Relaxed structures from a DFT study of interstitial H at the threading screw (c-type) dislocation in ZnO (P63mc)

They can include metastable forms and reference structures, such as a clean host or a free molecule. Learned potentials proposed many of the starting structures, and made any amorphous part.

The defect in the dipole's cell (HO336Zn336, charge +1), relaxed in r2SCAN:
673
Lattice="17.7143 -19.567 2.6031 20.9673 19.567 -2.603 0 0 10.4225" pbc="T T T"
O 27.647 12.12 -1.488
O 18.045 12.11 -1.405
O 16.467 14.875 -1.408
O 21.233 12.125 -1.264
O 24.446 12.125 -1.294
Zn 14.753 10.237 -1.081
O 22.841 14.946 -1.092
O 19.62 14.956 -1.145
Zn 16.394 7.48 -0.869
Zn 27.696 10.242 -0.909
Zn 16.376 12.984 -0.869
Zn 26.088 7.433 -0.773
Zn 18.002 10.237 -0.801
O 21.236 17.754 -0.803
Zn 19.61 7.439 -0.678
Zn 21.227 10.241 -0.679
Zn 24.466 10.241 -0.715
Zn 26.09 13.039 -0.701
Zn 17.99 4.653 -0.592
Zn 22.851 7.442 -0.646
Zn 19.608 13.042 -0.643
Zn 22.848 13.036 -0.59
Zn 24.488 4.642 -0.536
Zn 21.232 4.656 -0.487
Zn 17.968 15.803 -0.498
Zn 21.227 15.822 -0.383
Zn 19.621 1.881 -0.246
Zn 22.865 1.876 -0.23
O 35.652 1.899 -0.211
O 5.123 4.645 -0.111
Zn 1.88 0.899 0.118
Zn 5.117 0.888 0.101
O 32.322 1.898 0.117
O 8.301 4.768 0.078
Zn 14.585 -0.884 0.172
Zn 27.627 -0.849 0.235
Zn 8.314 0.844 0.186
Zn 37.311 0.895 0.188
O 9.768 2.124 0.166
O 34.044 4.669 0.272
Zn 33.996 0.968 0.374
O 9.989 7.449 0.406
Zn 16.338 -3.658 0.509
Zn 26.033 -3.67 0.546
Zn 6.727 3.661 0.498
O 11.592 10.246 0.548
O 11.647 4.643 0.592
O 30.99 -4.649 0.657
Zn 11.54 1.542 0.743
O 30.807 4.652 0.74
Zn 30.896 -1.523 0.818
Zn 8.277 6.571 0.847
O 13.214 7.463 0.771
Zn 27.596 -6.591 0.929
Zn 29.169 -3.935 0.95
Zn 13.122 -3.581 0.85
Zn 9.828 3.92 0.918
O 29.239 7.447 0.93
O 14.808 10.272 0.899
Zn 32.491 3.628 0.994
O 8.277 -4.614 1.088
O 13.446 1.995 1.068
O 14.835 4.697 1.124
O 16.426 7.471 1.109
O 27.628 10.243 1.069
O 16.397 13.107 1.107
Zn 11.561 -6.493 1.242
O 32.782 -1.978 1.198
O 9.957 -1.713 1.2
O 27.631 4.61 1.186
Zn 11.539 6.52 1.204
O 26.03 7.434 1.203
O 18.018 10.285 1.177
Zn 30.864 -6.532 1.3
O 29.298 1.708 1.299
O 19.611 7.442 1.301
O 22.824 7.442 1.334
O 21.218 10.267 1.299
O 24.428 10.266 1.263
O 19.613 13.099 1.335
O 26.034 13.087 1.28
Zn 9.945 -9.316 1.388
O 5.099 -4.62 1.407
O 17.993 4.613 1.388
O 24.437 4.617 1.446
Zn 30.917 6.508 1.375
Zn 13.137 9.331 1.369
O 22.823 13.08 1.387
Zn 9.97 -3.69 1.506
O 21.212 4.621 1.493
Zn 29.3 9.316 1.546
Zn 14.731 12.13 1.527
O 17.99 15.904 1.475
Zn 8.346 -6.51 1.615
O 6.715 -1.814 1.58
O 26.04 1.817 1.639
Zn 29.322 3.697 1.614
Zn 13.149 3.826 1.644
Zn 14.755 6.585 1.641
O 21.212 15.882 1.595
Zn 32.49 -3.843 1.698
O 16.351 1.771 1.651
O 19.585 1.81 1.735
Zn 27.694 6.511 1.721
Zn 16.365 9.346 1.691
O 3.504 -1.816 1.751
O 35.732 -1.798 1.813
O 22.823 1.815 1.751
Zn 26.062 9.306 1.806
Zn 17.966 12.139 1.83
Zn 27.663 12.081 1.752
Zn 16.3 14.946 1.811
Zn 17.971 6.519 1.891
Zn 19.591 9.323 1.885
Zn 22.831 9.322 1.926
Zn 24.452 12.116 1.937
Zn 6.759 -3.744 2.006
Zn 16.334 3.723 1.982
Zn 21.21 6.527 2.003
Zn 24.452 6.524 1.954
Zn 21.207 12.118 1.967
O 17.914 -0.991 2.07
O 21.181 -0.975 2.063
O 24.427 -0.978 2.101
O 1.869 0.976 2.1
O 5.133 0.98 2.088
Zn 26.085 3.75 2.067
Zn 19.577 14.913 2.1
Zn 22.835 14.899 2.139
Zn 3.509 -3.743 2.181
O 14.553 -1.048 2.205
O 27.614 -0.998 2.235
O 8.358 1.012 2.187
O 37.282 0.984 2.171
Zn 19.581 3.736 2.168
Zn 22.829 3.739 2.188
Zn 8.268 -0.926 2.272
Zn 11.065 -0.639 2.251
Zn 27.597 0.947 2.336
Zn 14.631 0.958 2.274
O 19.585 -14.918 2.448
O 19.566 -3.752 2.352
O 22.815 -3.753 2.373
Zn 5.135 -0.96 2.447
Zn 34.037 -0.96 2.387
Zn 30.416 0.662 2.367
Zn 17.956 0.948 2.442
O 33.944 1.031 2.387
Zn 21.217 17.678 2.404
O 21.196 -6.53 2.542
O 16.314 -3.752 2.487
O 26.058 -3.758 2.534
Zn 1.904 -0.953 2.509
Zn 21.198 0.953 2.477
Zn 24.436 0.961 2.468
O 6.75 3.751 2.488
O 16.329 -14.906 2.557
O 17.965 -12.127 2.636
O 21.206 -12.125 2.597
O 19.583 -9.325 2.631
O 17.959 -6.528 2.599
O 24.442 -6.542 2.64
Zn 37.355 -0.947 2.555
O 24.42 -12.091 2.712
O 22.812 -9.314 2.66
O 11.549 1.123 2.688
O 14.721 -12.108 2.832
O 26.063 -9.352 2.846
O 16.35 -9.335 2.754
O 14.719 -6.57 2.808
O 13.072 -3.796 2.838
Zn 16.282 -1.805 2.838
Zn 19.549 -1.829 2.786
Zn 22.787 -1.831 2.807
O 30.808 -1.145 2.785
Zn 3.506 1.824 2.816
O 8.344 6.561 2.823
O 27.662 -6.588 2.903
O 29.254 -3.876 2.918
Zn 25.976 -1.833 2.944
Zn 6.723 1.822 2.913
O 9.952 3.848 2.869
Zn 17.977 -15.881 3.036
Zn 21.208 -15.891 3
O 13.098 -9.317 3.022
Zn 21.18 -4.628 3.05
Zn 35.681 1.814 2.985
O 32.436 3.792 2.981
O 9.98 9.307 3.003
O 11.468 -12.112 3.145
Zn 17.962 -4.621 3.109
Zn 24.395 -4.64 3.137
Zn 29.058 -1.958 3.126
Zn 5.101 4.626 3.111
Zn 14.755 -15.867 3.237
Zn 19.595 -13.085 3.187
Zn 22.806 -13.091 3.226
Zn 19.586 -7.444 3.219
Zn 22.791 -7.437 3.244
O 11.486 -6.507 3.221
Zn 9.822 1.918 3.212
O 11.602 6.494 3.187
Zn 16.373 -13.071 3.304
Zn 17.99 -10.27 3.301
Zn 21.195 -10.267 3.258
Zn 16.387 -7.455 3.344
O 30.915 -6.513 3.28
Zn 14.768 -4.671 3.308
O 13.207 9.292 3.349
Zn 24.388 -10.246 3.374
O 9.878 -9.311 3.366
Zn 25.986 -7.48 3.427
Zn 27.546 -4.706 3.425
Zn 13.19 -1.935 3.4
Zn 8.255 4.675 3.385
Zn 34.136 4.68 3.431
O 30.846 6.505 3.356
Zn 14.769 -10.247 3.493
O 9.762 -3.837 3.474
Zn 32.561 1.939 3.547
O 29.243 9.311 3.526
O 14.818 12.11 3.505
Zn 13.15 -13.049 3.561
Zn 27.635 -10.252 3.628
Zn 13.163 -7.446 3.645
O 8.245 -6.547 3.595
O 13.145 3.586 3.612
O 29.134 3.817 3.586
O 14.792 6.461 3.615
Zn 9.922 7.435 3.625
Zn 29.235 -7.45 3.735
O 32.468 -3.634 3.658
O 27.61 6.543 3.701
O 16.412 9.291 3.667
O 27.628 12.105 3.73
Zn 11.55 -10.255 3.804
Zn 11.542 -4.621 3.812
Zn 11.478 4.638 3.846
O 26.021 9.319 3.784
Zn 11.531 10.236 3.786
O 17.999 12.143 3.808
O 16.362 15.008 3.784
Zn 30.788 -4.658 3.906
Zn 30.901 4.627 3.943
O 18.003 6.468 3.87
O 24.422 6.482 3.935
O 19.611 9.304 3.863
O 22.823 9.307 3.905
O 21.216 12.131 3.948
O 24.436 12.138 3.916
Zn 9.947 -7.452 4.012
O 6.675 -3.65 3.995
O 11.344 -1.373 3.964
O 16.376 3.647 3.96
O 21.213 6.487 3.981
Zn 13.124 7.436 4.02
O 30.723 1.327 4.101
O 19.594 3.679 4.146
O 26.027 3.659 4.055
Zn 29.303 7.45 4.147
Zn 14.75 10.24 4.131
O 22.84 14.945 4.12
O 19.593 14.957 4.083
O 3.462 -3.679 4.16
Zn 32.17 -1.74 4.238
O 22.812 3.679 4.168
Zn 9.557 -2.142 4.343
O 8.178 -0.791 4.252
O 14.617 0.84 4.273
O 27.524 0.806 4.325
Zn 12.778 1.727 4.332
Zn 14.691 4.611 4.316
Zn 16.351 7.435 4.338
Zn 27.683 10.229 4.312
Zn 16.337 13.087 4.304
Zn 8.273 -4.763 4.373
O 5.062 -0.879 4.425
O 33.968 -0.876 4.439
O 17.937 0.892 4.419
O 24.399 0.879 4.45
Zn 26.044 7.475 4.445
Zn 17.969 10.256 4.398
O 21.284 17.735 4.386
O 1.856 -0.892 4.486
O 37.294 -0.894 4.529
O 21.185 0.895 4.456
Zn 28.932 2.125 4.458
Zn 27.626 4.753 4.458
Zn 19.58 7.446 4.528
Zn 21.208 10.245 4.532
Zn 24.445 10.258 4.498
Zn 26.081 13.049 4.512
Zn 5.104 -4.659 4.634
Zn 17.939 4.642 4.621
Zn 22.824 7.452 4.568
Zn 19.585 13.038 4.567
Zn 22.835 13.037 4.622
Zn 21.194 4.662 4.723
Zn 24.434 4.661 4.676
Zn 17.931 15.816 4.689
O 16.345 -1.874 4.826
O 19.585 -1.874 4.767
O 22.833 -1.882 4.789
O 3.523 1.871 4.797
Zn 16.242 1.858 4.781
Zn 21.221 15.808 4.823
Zn 6.682 -1.874 4.904
O 26.095 -1.884 4.929
Zn 35.616 -1.871 4.89
O 6.82 1.861 4.897
Zn 25.994 1.893 4.948
O 17.96 -15.816 5.016
O 21.212 -15.822 4.98
O 21.203 -4.654 5.03
Zn 3.481 -1.886 4.986
Zn 19.549 1.88 4.957
Zn 22.792 1.885 4.988
O 35.69 1.861 4.973
O 24.454 -4.663 5.119
O 17.956 -4.648 5.088
O 10.149 1.881 5.143
O 5.154 4.639 5.093
O 14.712 -15.818 5.214
O 19.592 -13.041 5.166
O 22.828 -13.038 5.206
O 21.208 -10.242 5.236
O 19.586 -7.445 5.197
O 22.826 -7.441 5.223
O 29.195 -2.042 5.163
O 16.345 -13.035 5.282
O 17.979 -10.257 5.278
O 16.374 -7.482 5.321
O 14.783 -4.77 5.288
Zn 17.969 -0.885 5.294
Zn 21.2 -0.894 5.296
Zn 24.429 -0.889 5.344
Zn 1.9 0.898 5.326
Zn 5.157 0.89 5.317
O 24.436 -10.239 5.35
O 26.053 -7.482 5.403
O 27.661 -4.718 5.4
O 13.323 -2.124 5.374
Zn 14.775 -0.842 5.39
Zn 8.497 0.884 5.393
Zn 37.343 0.89 5.394
O 8.411 4.649 5.354
O 34.139 4.783 5.41
Zn 17.972 -17.734 5.455
O 13.11 -12.996 5.536
O 14.728 -10.228 5.471
H 30.06 -1.708 5.493
Zn 27.643 -0.818 5.483
Zn 34.124 0.814 5.54
O 32.697 2.125 5.522
O 13.095 -7.454 5.627
Zn 19.586 -3.675 5.587
Zn 22.81 -3.686 5.606
O 10.006 7.443 5.604
Zn 19.599 -14.94 5.681
O 29.315 -7.476 5.716
Zn 16.357 -3.659 5.7
Zn 6.748 3.66 5.729
Zn 16.377 -14.935 5.795
Zn 21.202 -12.121 5.831
O 11.49 -10.254 5.785
Zn 17.987 -6.477 5.827
Zn 21.197 -6.482 5.778
O 11.441 -4.642 5.809
Zn 26.02 -3.684 5.774
O 11.637 4.643 5.818
O 11.598 10.25 5.764
Zn 17.995 -12.132 5.871
Zn 19.596 -9.3 5.865
Zn 22.799 -9.294 5.9
Zn 24.416 -6.491 5.88
O 30.908 -4.697 5.878
O 30.805 4.639 5.941
Zn 24.393 -12.11 5.961
Zn 16.399 -9.327 5.989
O 9.873 -7.459 5.995
Zn 11.553 -1.536 5.956
Zn 8.334 6.49 6.043
O 13.203 7.443 5.995
Zn 14.784 -12.104 6.054
Zn 26.021 -9.335 6.082
Zn 14.806 -6.572 6.062
Zn 27.62 -6.559 6.129
Zn 13.26 -3.918 6.129
Zn 30.928 1.582 6.106
Zn 9.962 3.585 6.062
O 29.232 7.47 6.129
O 14.809 10.255 6.109
Zn 29.19 -3.813 6.193
O 31.752 -1.807 6.173
Zn 13.161 -9.32 6.251
O 8.256 -4.692 6.347
O 9.648 -1.992 6.285
Zn 32.632 3.933 6.27
O 14.813 4.615 6.289
O 16.41 7.441 6.314
O 27.643 10.284 6.29
O 16.44 13.043 6.285
Zn 11.558 -12.123 6.388
Zn 11.549 -6.519 6.425
O 13.137 1.717 6.4
O 29.018 1.982 6.401
O 27.61 4.69 6.435
Zn 11.525 6.494 6.443
O 26.019 7.47 6.423
O 18.023 10.25 6.376
Zn 30.844 -6.542 6.542
O 19.616 7.433 6.508
O 22.828 7.441 6.547
O 21.225 10.265 6.51
O 24.43 10.281 6.476
O 19.626 13.088 6.547
O 26.051 13.104 6.49
Zn 9.949 -9.327 6.596
O 5.097 -4.61 6.614
O 17.994 4.617 6.604
Zn 30.906 6.528 6.559
Zn 13.139 9.315 6.578
O 22.835 13.086 6.6
Zn 32.361 -3.625 6.738
Zn 13.12 3.692 6.707
O 21.222 4.617 6.704
O 24.443 4.611 6.655
Zn 14.753 12.114 6.724
O 18.03 15.932 6.68
O 16.381 1.814 6.779
Zn 14.742 6.51 6.813
Zn 29.308 9.337 6.759
O 21.241 15.89 6.801
Zn 8.335 -6.581 6.864
Zn 9.944 -3.823 6.863
O 6.748 -1.769 6.875
O 35.781 -1.806 6.899
O 19.598 1.812 6.94
O 26.081 1.767 6.921
Zn 16.363 9.318 6.891
O 3.523 -1.813 6.967
O 22.841 1.805 6.969
Zn 29.289 3.832 6.973
Zn 27.683 6.583 6.967
Zn 26.072 9.346 7.025
Zn 17.997 12.092 7.039
Zn 16.422 14.831 7.036
Zn 17.971 6.523 7.1
Zn 19.602 9.311 7.094
Zn 22.84 9.322 7.138
Zn 24.471 12.132 7.149
Zn 6.757 -3.722 7.206
Zn 16.334 3.744 7.204
Zn 21.215 6.522 7.213
Zn 24.456 6.52 7.167
Zn 21.225 12.114 7.18
O 17.956 -0.98 7.282
O 21.222 -0.977 7.278
O 24.499 -0.993 7.325
O 1.892 0.976 7.311
O 5.166 0.993 7.301
Zn 26.091 3.726 7.27
Zn 19.616 14.902 7.297
O 17.973 -17.692 7.439
Zn 3.509 -3.74 7.397
O 14.732 -1.008 7.391
O 8.53 1.05 7.426
O 37.307 0.975 7.392
Zn 19.587 3.737 7.373
Zn 22.838 3.733 7.405
Zn 22.863 14.906 7.35
Zn 8.47 -0.958 7.497
O 27.87 -1.035 7.48
Zn 12.028 0.65 7.457
Zn 14.828 0.929 7.475
O 22.842 -3.756 7.585
O 19.59 -3.746 7.567
Zn 31.467 -0.604 7.551
Zn 17.968 0.961 7.64
Zn 27.79 0.978 7.586
O 34.102 1.051 7.559
Zn 21.291 17.674 7.643
O 19.603 -14.919 7.661
O 16.337 -3.75 7.691
Zn 1.932 -0.952 7.724
Zn 37.454 -0.963 7.74
Zn 5.15 -0.946 7.673
Zn 24.457 0.949 7.697
Zn 21.208 0.953 7.69
O 6.766 3.753 7.707
O 16.348 -14.91 7.774
O 17.979 -12.128 7.848
O 21.225 -12.13 7.81
O 19.596 -9.328 7.844
O 17.974 -6.529 7.807
O 21.212 -6.533 7.756
O 26.098 -3.754 7.751
O 24.464 -12.131 7.935
O 22.834 -9.327 7.877
O 24.458 -6.534 7.858
O 11.544 -1.112 7.897
Zn 34.677 -0.701 7.894
O 14.758 -12.067 8.031
O 16.368 -9.322 7.966
O 14.742 -6.559 8.038
Zn 19.588 -1.823 8.002
Zn 22.84 -1.833 8.017
O 30.94 1.142 8.048
Zn 3.533 1.832 8.021
O 10.012 3.799 8.049
O 8.361 6.569 8.017
O 26.076 -9.349 8.057
O 27.69 -6.571 8.104
O 13.137 -3.844 8.081
Zn 16.368 -1.82 8.112
Zn 26.121 -1.811 8.107
Zn 6.803 1.807 8.061
Zn 17.993 -15.881 8.247
Zn 21.229 -15.889 8.209
O 13.103 -9.307 8.231
O 29.33 -3.79 8.155
Zn 35.784 1.923 8.235
O 32.505 3.863 8.223
O 9.98 9.312 8.215
Zn 17.988 -4.624 8.31
Zn 21.205 -4.629 8.261
Zn 5.118 4.619 8.332
Zn 14.755 -15.888 8.398
Zn 19.608 -13.085 8.4
Zn 22.824 -13.098 8.442
O 11.482 -12.1 8.37
Zn 19.6 -7.446 8.429
O 11.486 -6.489 8.407
Zn 24.431 -4.628 8.359
Zn 13.269 -1.913 8.417
O 11.6 6.507 8.423
Zn 16.382 -13.072 8.508
Zn 18.001 -10.271 8.514
Zn 21.209 -10.27 8.47
Zn 22.811 -7.444 8.455
O 30.93 -6.498 8.523
Zn 8.316 4.67 8.522
O 30.845 6.5 8.54
Zn 24.415 -10.272 8.581
O 9.882 -9.284 8.577
Zn 16.41 -7.452 8.571
Zn 26.014 -7.471 8.63
Zn 14.834 -4.673 8.594
Zn 27.615 -4.681 8.612
Zn 9.897 1.936 8.613
Zn 32.63 1.953 8.615
O 13.207 9.308 8.557
Zn 14.784 -10.218 8.709
O 32.663 -3.755 8.723
Zn 29.265 -1.915 8.681
O 13.326 3.84 8.677
Zn 34.199 4.712 8.725
O 29.248 9.298 8.737
O 14.831 12.104 8.706
Zn 13.201 -12.975 8.787
Zn 27.642 -10.263 8.838
Zn 13.164 -7.433 8.845
O 8.298 -6.454 8.839
O 9.947 -3.578 8.831
O 14.842 6.549 8.794
Zn 9.921 7.441 8.846
O 29.302 3.589 8.94
O 27.659 6.459 8.941
O 16.431 9.321 8.871
Zn 11.552 -10.235 9.018
Zn 29.248 -7.443 8.954
Zn 11.546 4.62 9.017
O 26.044 9.292 9.001
Zn 11.532 10.243 8.992
Zn 11.613 -4.634 9.063
Zn 30.91 -4.611 9.084
O 18.024 6.477 9.082
O 24.446 6.468 9.144
O 19.635 9.292 9.073
O 22.839 9.298 9.116
Zn 9.967 -7.43 9.245
O 6.715 -3.643 9.184
O 31.125 -1.357 9.248
O 11.746 1.382 9.171
O 16.414 3.65 9.193
O 26.069 3.647 9.246
Zn 30.964 4.651 9.189
O 21.236 6.48 9.191
Zn 13.139 7.449 9.211
O 3.495 -3.677 9.375
O 19.63 3.676 9.352
O 22.849 3.675 9.382
Zn 29.318 7.441 9.376
Zn 8.403 -4.605 9.538
O 8.482 -0.838 9.495
O 14.91 0.794 9.456
Zn 13.535 2.146 9.548
Zn 6.74 -7.427 9.561
Zn 10.328 -1.722 9.555
O 5.16 -0.889 9.648
O 27.815 0.843 9.574
O 18.032 0.88 9.619
Zn 29.643 1.733 9.645
Zn 27.743 4.614 9.636
Zn 14.819 4.763 9.572
Zn 32.919 -2.095 9.657
O 1.916 -0.894 9.701
O 37.39 -0.885 9.715
O 34.324 -0.764 9.748
O 21.245 0.893 9.668
O 24.494 0.888 9.673
Zn 5.155 -4.639 9.847
Zn 6.859 -1.855 10.006
O 19.559 -1.872 9.982
O 22.821 -1.879 9.997
O 3.496 1.873 10.002
O 6.741 1.875 10.049
O 16.262 -1.86 10.096
O 26.07 -1.884 10.09
Zn 16.413 1.873 10.101
Zn 26.17 1.861 10.068
O 17.973 -15.814 10.229
O 21.224 -15.815 10.188
O 21.193 -4.649 10.241
Zn 3.556 -1.882 10.193
O 24.45 -4.657 10.338
O 17.929 -4.639 10.292
O 12.927 -1.878 10.349
Zn 35.842 -1.931 10.288
O 14.732 -15.76 10.392
O 19.591 -13.033 10.378
O 22.829 -13.044 10.419
O 21.202 -10.239 10.447
O 19.572 -7.435 10.408
O 22.818 -7.439 10.432
O 16.351 -13.009 10.488
O 17.966 -10.232 10.492
O 16.333 -7.433 10.546
Zn 17.929 -0.89 10.51
Zn 21.187 -0.898 10.503
Zn 24.426 -0.893 10.536
O 24.429 -10.246 10.555
O 26.038 -7.498 10.606
O 27.623 -4.776 10.582
O 14.672 -4.646 10.563
Zn 18.005 -17.73 10.671
O 14.725 -10.211 10.685
O 29.122 -2.101 10.67
O 13.127 -12.984 10.763
O 13.079 -7.441 10.824
Zn 19.57 -3.676 10.795
Zn 22.805 -3.682 10.815
Zn 19.613 -14.933 10.892
O 29.317 -7.46 10.936
Zn 16.404 -14.902 10.998
Zn 21.207 -12.119 11.041
O 11.488 -10.244 10.995
Zn 17.975 -6.466 11.045
Zn 21.191 -6.478 10.986
O 11.449 -4.642 11.035
Zn 18.001 -12.109 11.081
Zn 19.594 -9.291 11.076
Zn 22.799 -9.294 11.105
Zn 24.413 -6.49 11.082
Zn 24.403 -12.121 11.157
Zn 16.387 -9.288 11.201
O 9.883 -7.445 11.221
Zn 14.799 -12.08 11.278
Zn 26.011 -9.347 11.29
Zn 14.75 -6.486 11.257
Zn 13.156 -9.299 11.464
Zn 11.552 -12.114 11.587
O 17.951 -17.692 12.65
